titanium trialuminide in #139, rhenium-on-titanium substitution (site 1 of 2), x_Re = 25% by r²SCAN => density of states within about 0.4 eV of the Fermi level 0.433 states/eV per atom